DFT results

When an O atom (neighbours Ga at 1.84 Å (which has 4 O), Ga at 1.84 Å (4 O), Ga at 2.00 Å (5 O)) in amorphous Ga2O3 (defect-free, quenched sample 4, 1 eV broadening, energy scale calibrated to ZnO's measured peak) is calculated with r²SCAN with half a core hole (remark: not checked against measurements; a learned potential made the glass), the cross section at the 1st of 3 maxima in the O K-edge NEXAFS spectrum is 0.97 Mb, the O K-edge XANES peak height (absolute cross section, 2nd of 3 peaks) is 0.93 Mb and the O K-edge NEXAFS cross section at the 3rd of 3 maxima is 1.07 Mb.
We ran rev-vdW-DF2 on the elementary step acac* + H2O* -> Hacac* + OH* on the Ru(0001) surface (Hacac: acetylacetone (enol), acac: acetylacetonate) (remark: not checked against measurements) and found that its ΔE_rxn (species adsorbed separately) is 0.06 eV.
We ran HSE06-D3(BJ)//r²SCAN+rVV10 on the reaction O-H* + MoO2Cl2 → O-MoO2Cl* + HCl at a full inhibitor layer of 1,2-ethanedithiol (bound by ethanedithiol + OH* → C2H5S2* + H2O; 2.7 per nm²) on a-Al2O3 slab with 7.2 surface OH per nm² (supercell area of 1.11 nm²) (remark: not checked against measurements; one patch of a glass that a learned potential made; the slab has a lower form) and found that its ETS relative to the separated reactants is 0.61 eV, its activation barrier from the adsorbed state is 1.93 eV, its reaction energy to the adsorbed products, relative to the separated reactants is 0.30 eV and its energy of the separated products relative to the separated reactants is 0.21 eV.
We ran TASK on interstitial C near the SiO2/4H-SiC interfaces on both polar faces (2.2 Å into amorphous SiO2 from interface 2 (C face, (000-1), of 4H-SiC), bonded to 2 O + 1 Si at charge +2 and to 1 O + 2 Si at charge -2) (remark: one site in one model; includes a wider rearrangement of the stack; the same calculation in HSE06 missed its lab check) and found that its thermodynamic transition level ε(+2/0) relative to the 4H-SiC valence band maximum is 0.21 eV.
We ran r²SCAN-D4//PBE0-D3(BJ) on the gas-phase reaction ZnCl(StBu) → ZnCl(SH) + Me2C=CH2 (remark: not checked against measurements) and found that its reaction enthalpy at 298 K is 70.9 kJ/mol.
When a C dopant on an In site (C_{In}) in ordered In0.125Al0.875N in Cm (ordered alloy) is calculated with r²SCAN with HSE06 band edges (remark: a charge may not be stable; the host's gap may be too narrow; this method missed its lab check), the (1+/0) CTL above the VBM is 3.80 eV, the (1+/0) CTL below the CBM is 0.73 eV, the (0/1−) CTL above the VBM is 3.98 eV and the (0/1−) CTL below the CBM is 0.55 eV.
When vacancy-compensated layered hexagonal GaN (buckling fixed at zero, 12.5 cation% Be, 4.17% of N sites vacant) (zero stress, one Ga42Be6N46 special quasirandom structure (SQS)) is calculated with r²SCAN+rVV10, the average Bader charge of Ga is 1.69 e, the average Bader charge of Be is 1.73 e and the average Bader charge of N is -1.77 e.
When SF6 on pristine rutile-type TiO2(110) (adsorbed without dissociation, 0.87/nm²) is calculated with r²SCAN+rVV10, the net Bader charge of the adsorbate is -0.01 e and the ΔE_vac on adsorption is -0.41 eV.
We ran ωB97X-D3(BJ) on the activated complex through which TaI5 and SiH2Cl2 exchange ligands in the gas phase to form TaHI4 and SiHCl2I (on the singlet potential energy surface) and found that its length of the forming Si–I bond is 2.62 Å and its Mayer bond order of the forming Si-I bond is 0.73.
When the etch step (*Si)2GeF2 + F(g) → Ge-F-Si, with the radical bridging the two atoms whose bond has parted (F• breaking the Ge-Si back bond, from the Ge side; once the site has reacted with 1 F2; Ge in place of the reacting Si atom) on Si(100)-(2×1):F with one F on each dimer atom (cell area 1.18 nm²) is calculated with HSE06-D3(BJ)//r²SCAN+rVV10 (remark: not checked against measurements; its electronic state is in doubt; other bonds change too), the reaction energy referenced to the separated reactants is -2.35 eV.
When As in an interstitial position (As_{i}) in ferroelectric lithium tantalate (Δμi = 0 for all elements, relative to the elemental phases) is calculated with HSE06 (remark: a lower state may be missing; not checked against measurements), the defect formation energy at the valence band maximum (q = -1) is 10.27 eV and the defect formation energy at the valence band maximum (q = -3) is 19.52 eV.
When the reaction Mg(HCOO)2* → Mg vacancy + Mg(HCOO)2(g) at a top Mg atom (originally bonded to 5 F) on (110) MgF2 surface (cell area 1.58 nm²) is calculated with HSE06-D3(BJ)//r²SCAN+rVV10 (remark: not checked against measurements; a state may be metastable), the E_des(etch product) is 5.21 eV.
When the Ti-Ti pair (Ti on Cu's site) in Cu in Fm-3m (108-site supercell) is calculated with r2SCAN (remark: not checked against measurements; the interaction reaches far, so further shells and periodic images may matter; only an order of magnitude, with no vibrational entropy), the equilibrium log₁₀[c_pair/(c1 c2)] in dilute solution at 100 °C (c1 and c2 for unpaired atoms, all concentrations per host atom) is 2.6 and the equilibrium log₁₀[c_pair/(c1 c2)] in dilute solution at 400 °C (c1 and c2 for unpaired atoms, all concentrations per host atom) is 2.0.
We ran r²SCAN+rVV10 on h-BN-like bulk AlN (layers kept flat) with 8.33% cation-site Zn and 8.33% anion-site O substitution (zero stress, one Al44Zn4N44O4 special quasirandom structure (SQS)) (remark: not checked against measurements) and found that its total energy relative to the wurtzite structure is 224.5 meV per formula unit.
When solid Mo(C5H4tBu)2O (C2/c phase, molecular solid, 2 formula units in each primitive cell) is calculated with rev-vdW-DF2, the mean Mo-O bond length is 1.736 Å, the mean Mo-C bond length is 2.384 Å, the shortest intermolecular O···H distance is 2.36 Å, the shortest intermolecular H···H distance is 2.25 Å and the shortest intermolecular O···C distance is 3.12 Å.
When gaseous ZnEtI⁻ (doublet, anion of: ethyliodozinc) is calculated with ωB97X-D3(BJ), the charge on the Zn atom from Hirshfeld population analysis (HPA) is -0.02 e, the ethyl ligand charge (Hirshfeld) is -0.42 e, the charge on the I atom from Hirshfeld population analysis (HPA) is -0.55 e, the unpaired spin population on zinc from Hirshfeld analysis is 0.73, the Hirshfeld spin population on the ethyl ligand is 0.17 and the unpaired spin population on iodine from Hirshfeld analysis is 0.10.